Computed values

Task: estimate the r²SCAN result for U2Os3Si (P63/mmc).
Answer: density 17.58 g/cc, energy above the lowest-energy combination of other phases -20 meV per atom, atomisation energy per atom 7.08 eV per atom and N(EF) 1.00 per eV per atom

Q: What does r²SCAN give for MgTa2O5 (Cmc21, #36)?
A: The density is 8.61 g/cc, the energy above the lowest-energy combination of other phases is 13 meV per atom and the atomisation energy per atom is 6.94 eV per atom.